DFT results

We ran DFT (r2SCAN) on the (001) surface of Cs3Ag (P21/m) and found that its surface energy γ is 0.1 J/m^2.

When Cu(311) is calculated with DFT (r2SCAN), the surface energy γ is 1.8 J/m^2. In experiments on Cu (Fm-3m), the mean surface energy is 1.72 J/m² (at melting point).

We ran DFT (r2SCAN) on Ag2ZnSiTe4(103) (I-42m) and found that its surface energy γ is 0.3 J/m^2.

We ran DFT (r2SCAN) on the (31-2) surface of Y4TaN5 (C2/m) and found that its surface energy γ is 1.1 J/m^2.

When CdSb-type ZnSb(010) is calculated with DFT (r2SCAN), the surface energy γ is 0.4 J/m^2.

We ran r²SCAN+rVV10 on the (001) surface of Hf2ReH (Immm) and found that its surface energy γ is 2.2 J/m^2.

When LiCuSi(210) (Pnma) is calculated with DFT-PBEsol, the surface energy γ is 0.8 J/m^2.

We ran DFT (r2SCAN) on Os3Al2Ge3(100) (P-4n2) and found that its surface energy γ is 2.2 J/m^2.

We ran r²SCAN+U on the (110) surface of Ba2CaWO6 (I4/m) and found that its surface energy γ is 1.1 J/m^2.

We ran DFT (r2SCAN) on Mg2InSbSe2(100) (Imm2) and found that its surface energy γ is 0.5 J/m^2.

When Zr3Ag(111) (Pm-3m) is calculated with r²SCAN+rVV10, the surface energy γ is 1.8 J/m^2.

We ran r²SCAN+D4 on the (10-4) surface of TiSe7 (P21/m) and found that its surface energy γ is 0.2 J/m^2.

We ran DFT (r2SCAN) on Sc2TaB6(10-13) (P6/mmm) and found that its surface energy γ is 2.8 J/m^2.

We ran DFT (r2SCAN) on the (10-14) surface of TbIn3F6 (R3) and found that its surface energy γ is 0.1 J/m^2.

When the (101) surface of ZrTi3N3 (Cm) is calculated with DFT-PBEsol, the surface energy γ is 1.9 J/m^2.

We ran DFT (r2SCAN) on TiNiCu2(001) (I4/mmm) (no spin) and found that its surface energy γ is 2.0 J/m^2.